crystal	system	method	remark	result
bare Ru(0001) slab	reaction Ru(acac)2(CO)2 → Ru(acac)2(CO)* + CO* (Ru(acac)2(CO)2 = bis(acetylacetonato)dicarbonylruthenium) at a full inhibitor layer of bis(dimethylamino)dimethylsilane (bound by SiMe2(NMe2)2 → SiC6H17N2* + ½ H2; 1.9 per nm²), 1.57 nm² cell, gas at 10 Pa	transition-state theory on optB88-vdW//r2SCAN+rVV10	not checked against measurements; from a constrained structure, not a true saddle; the inhibitors move aside, over an unknown barrier; the top may be a constrained point on the way into the layer; the top may be too high; with estimated vibrations	activation energy of the reaction from the adsorbed state, from the local Arrhenius slope at 250 °C 1.86 eV; log10 k_fwd (k_fwd in s⁻¹, adsorbed reactant) at 250 °C -6.2; decadic logarithm of the reverse reaction rate constant, k in s⁻¹, at 250 °C -0.7; log10 of the reaction probability per surface collision at 250 °C -16.7
amorphous HfO2 surface of 6.7 OH/nm² carrying the O-MoOF3* product of the MoOF4 step O-H* + MoOF4 → O-MoOF3* + HF	reaction MoOF3* + H2 → MoHOF2* + HF, 1.19 nm² cell, gas at 10 Pa	transition-state theory on ωB97M-V//r2SCAN+rVV10	not checked against measurements; an unconfirmed saddle; one patch of a glass that a learned potential made; the precursor's own reaction is doubtful; with estimated vibrations	activation energy of the reaction from the adsorbed state, from the local Arrhenius slope at 250 °C 1.23 eV; log10 k_fwd (k_fwd in s⁻¹, adsorbed reactant) at 250 °C 0.1; decadic logarithm of the reverse reaction rate constant, k in s⁻¹, at 250 °C 12.3; log10 of the reaction probability per surface collision at 250 °C -13.0
bare TiN(100) slab	reaction [C6H6N]* + Ru(cymene)(chd) → [C6H6N]Ru(cymene)* + chd (Ru(cymene)(chd) = (1,3-cyclohexadiene)(p-cymene)ruthenium) at a full inhibitor layer of aniline (bound by aniline → C6H6N* + ½ H2; 4.5 per nm²), less one molecule per cell,, 1.78 nm² cell, gas at 10 Pa	transition-state theory on optB88-vdW//r2SCAN+rVV10	not checked against measurements; a spectator ligand has slipped on or left its metal; an unconfirmed saddle; its electronic state is in doubt; with estimated vibrations	activation energy of the reaction from the adsorbed state, from the local Arrhenius slope at 250 °C 2.59 eV; log10 k_fwd (k_fwd in s⁻¹, adsorbed reactant) at 250 °C -12.4
low-cristobalite SiO2(101) carrying 4.9 surface-bound OCH3 species per nm²	reaction C-H* + RuO4 → C-(RuO4·H)*, 1.63 nm² cell, gas at 10 Pa	transition-state theory on r2SCAN+rVV10	this method missed its lab check on sticking probabilities	activation energy of the reaction from the adsorbed state, from the local Arrhenius slope at 250 °C 0.81 eV; log10 of the pre-exponential factor for the reaction from the adsorbed state in s⁻¹ at 250 °C 11.0; log10 k_fwd (k_fwd in s⁻¹, adsorbed reactant) at 250 °C 3.2; decadic logarithm of the reverse reaction rate constant, k in s⁻¹, at 250 °C -6.1; log10 of the reaction probability per surface collision at 250 °C -8.4
bare Cu(111) slab	reaction Ru(tmm)(CO)3 → Ru(tmm)(CO)2* + CO* (Ru(tmm)(CO)3 = tricarbonyl(trimethylenemethane)ruthenium) at a full inhibitor layer of 1,3-diisopropylimidazol-2-ylidene (bound by IiPr → IiPr*; 1.3 per nm²), 1.48 nm² cell, gas at 10 Pa	transition-state theory on r2SCAN+rVV10	not checked against measurements; from a constrained structure, not a true saddle; the inhibitors move aside, over an unknown barrier; the top may be a constrained point on the way into the layer; with estimated vibrations	activation energy of the reaction from the adsorbed state, from the local Arrhenius slope at 250 °C 0.81 eV; log10 of the pre-exponential factor for the reaction from the adsorbed state in s⁻¹ at 250 °C 12.1; log10 k_fwd (k_fwd in s⁻¹, adsorbed reactant) at 250 °C 4.2; decadic logarithm of the reverse reaction rate constant, k in s⁻¹, at 250 °C 2.0; log10(forward TOF / s⁻¹) at 250 °C, without the back reaction -5.6
bare W(110) slab	reaction [C4H11O3Si]H* + Hf(NMe2)4 → [C4H11O3Si]Hf(NMe2)3* + HNMe2 (Hf(NMe2)4 = tetrakis(dimethylamido)hafnium) at a full inhibitor layer of butyltrihydroxysilane (bound by Si(nBu)(OH)3 → SiC4H11O3* + ½ H2; 5.4 per nm²), 1.48 nm² cell, gas at 10 Pa	transition-state theory on r2SCAN+rVV10	not checked against measurements; from a constrained structure, not a true saddle; with estimated vibrations	activation energy of the reaction from the adsorbed state, from the local Arrhenius slope at 250 °C 3.66 eV; log10 of the pre-exponential factor for the reaction from the adsorbed state in s⁻¹ at 250 °C 8.5; log10 k_fwd (k_fwd in s⁻¹, adsorbed reactant) at 250 °C -26.7; log10 of the reaction probability per surface collision at 250 °C -41.3